DFT results

With PBEsol + Boltzmann transport, we obtain for W2CoB2 (tungsten cobalt boride) (Immm, #71) (remark: the same calculation in r2SCAN missed its lab check) a phonon-limited electrical resistivity along a at 673 K of 45.8 micro-ohm cm, a phonon-limited electrical resistivity along b at 673 K of 33.6 micro-ohm cm, a phonon-limited electrical resistivity along c at 673 K of 60.7 micro-ohm cm and a phonon-limited electrical resistivity at 673 K, averaged over directions of 44.1 micro-ohm cm.
With PBEsol + Boltzmann transport, we obtain for TiPt8 (I4/mmm) (remark: the same calculation in r2SCAN missed its lab check) a phonon-limited electrical resistivity along a at 673 K of 24.7 micro-ohm cm, a phonon-limited electrical resistivity along c at 673 K of 22.0 micro-ohm cm and a phonon-limited electrical resistivity at 673 K, averaged over directions of 23.7 micro-ohm cm.
With r²SCAN with spin–orbit coupling + Boltzmann transport, we obtain for LuNi2Ge2 (I4/mmm) (remark: the same calculation in r2SCAN missed its lab check) a phonon-limited electrical resistivity along a at 673 K of 68.3 micro-ohm cm, a phonon-limited electrical resistivity along c at 673 K of 35.3 micro-ohm cm and a phonon-limited electrical resistivity at 673 K, averaged over directions of 52.1 micro-ohm cm.
Calculations on Zr2Si (zirconium silicide) (I4/mcm, #140) with r²SCAN with spin–orbit coupling + Boltzmann transport (remark: the same calculation in r2SCAN missed its lab check) yield a phonon-limited electrical resistivity along a at 673 K of 76.5 micro-ohm cm, a phonon-limited electrical resistivity along c at 673 K of 28.3 micro-ohm cm and a phonon-limited electrical resistivity at 673 K, averaged over directions of 48.8 micro-ohm cm.
With r²SCAN + Boltzmann transport, we obtain for Nb2AlC MAX phase (P63/mmc, #194) (remark: this method missed its lab check) a phonon-limited electrical resistivity along a at 673 K of 31.1 micro-ohm cm, a phonon-limited electrical resistivity along c at 673 K of 153 micro-ohm cm and a phonon-limited electrical resistivity at 673 K, averaged over directions of 42.3 micro-ohm cm.
Calculations on δ-AuSn with RPBE + Boltzmann transport (remark: the same calculation in r2SCAN missed its lab check) yield a phonon-limited electrical resistivity along a at 673 K of 27.5 micro-ohm cm, a phonon-limited electrical resistivity along c at 673 K of 39.5 micro-ohm cm and a phonon-limited electrical resistivity at 673 K, averaged over directions of 30.6 micro-ohm cm.
Calculations on L10 TiGa (P4/mmm, #123) with r²SCAN + Boltzmann transport (remark: this method missed its lab check) yield a phonon-limited electrical resistivity along a at 673 K of 28.8 micro-ohm cm, a phonon-limited electrical resistivity along c at 673 K of 63.0 micro-ohm cm and a phonon-limited electrical resistivity at 673 K, averaged over directions of 35.2 micro-ohm cm.
With r²SCAN + Boltzmann transport, we obtain for CaPt5 (P6/mmm) (remark: this method missed its lab check) a phonon-limited electrical resistivity along a at 673 K of 48.9 micro-ohm cm, a phonon-limited electrical resistivity along c at 673 K of 33.2 micro-ohm cm and a phonon-limited electrical resistivity at 673 K, averaged over directions of 42.2 micro-ohm cm.
Calculations on Pt2Mo-type VNi2 (Immm, #71) with RPBE + Boltzmann transport (remark: the same calculation in r2SCAN missed its lab check) yield a phonon-limited electrical resistivity along a at 673 K of 26.7 micro-ohm cm, a phonon-limited electrical resistivity along b at 673 K of 35.6 micro-ohm cm, a phonon-limited electrical resistivity along c at 673 K of 107 micro-ohm cm and a phonon-limited electrical resistivity at 673 K, averaged over directions of 40.1 micro-ohm cm.
Calculations on D023 Al3Zr (I4/mmm, #139) (D023 structure) with r²SCAN + Boltzmann transport (remark: this method missed its lab check) yield a phonon-limited electrical resistivity along a at 673 K of 21.4 micro-ohm cm, a phonon-limited electrical resistivity along c at 673 K of 42.3 micro-ohm cm and a phonon-limited electrical resistivity at 673 K, averaged over directions of 25.6 micro-ohm cm.
Calculations on the Y-Pd compound YPd (Cmcm, #63) with RPBE + Boltzmann transport (remark: the same calculation in r2SCAN missed its lab check) yield a phonon-limited electrical resistivity along a at 673 K of 35.8 micro-ohm cm, a phonon-limited electrical resistivity along b at 673 K of 58.5 micro-ohm cm, a phonon-limited electrical resistivity along c at 673 K of 24.6 micro-ohm cm and a phonon-limited electrical resistivity at 673 K, averaged over directions of 35.0 micro-ohm cm.
With r²SCAN + Boltzmann transport, we obtain for ScGe2 (Cmcm) (remark: this method missed its lab check) a phonon-limited electrical resistivity along a at 673 K of 45.1 micro-ohm cm, a phonon-limited electrical resistivity along b at 673 K of 75.9 micro-ohm cm, a phonon-limited electrical resistivity along c at 673 K of 32.0 micro-ohm cm and a phonon-limited electrical resistivity at 673 K, averaged over directions of 45.0 micro-ohm cm.
With PBEsol + Boltzmann transport, we obtain for V2GaC MAX phase (remark: the same calculation in r2SCAN missed its lab check) a phonon-limited electrical resistivity along a at 673 K of 38.8 micro-ohm cm, a phonon-limited electrical resistivity along c at 673 K of 84.4 micro-ohm cm and a phonon-limited electrical resistivity at 673 K, averaged over directions of 47.3 micro-ohm cm.
Calculations on WC-type TaN with r²SCAN with spin–orbit coupling + Boltzmann transport (remark: the same calculation in r2SCAN missed its lab check) yield a phonon-limited electrical resistivity along a at 673 K of 62.6 micro-ohm cm, a phonon-limited electrical resistivity along c at 673 K of 69.8 micro-ohm cm and a phonon-limited electrical resistivity at 673 K, averaged over directions of 64.8 micro-ohm cm.
Calculations on the Ti-Ni-Cu compound TiNi2Cu (Pmmn, #59) (with the a axis shorter than b) with RPBE + Boltzmann transport (remark: the same calculation in r2SCAN missed its lab check) yield a phonon-limited electrical resistivity along a at 673 K of 28.0 micro-ohm cm, a phonon-limited electrical resistivity along b at 673 K of 32.6 micro-ohm cm, a phonon-limited electrical resistivity along c at 673 K of 69.3 micro-ohm cm and a phonon-limited electrical resistivity at 673 K, averaged over directions of 37.2 micro-ohm cm.
Calculations on TaB (tantalum boride) (Cmcm, #63) with r²SCAN + Boltzmann transport (remark: this method missed its lab check) yield a phonon-limited electrical resistivity along a at 673 K of 30.7 micro-ohm cm, a phonon-limited electrical resistivity along b at 673 K of 21.5 micro-ohm cm, a phonon-limited electrical resistivity along c at 673 K of 20.6 micro-ohm cm and a phonon-limited electrical resistivity at 673 K, averaged over directions of 23.5 micro-ohm cm.